First-principles data

Formula, Functional, Remark, Work of separation [J/m^2]
"hexagonal TaS₂(0001) on top of hexagonal GaN(0001)A, coincidence cell 2", r2SCAN+rVV10, this method failed a lab check: work of separation, 1.72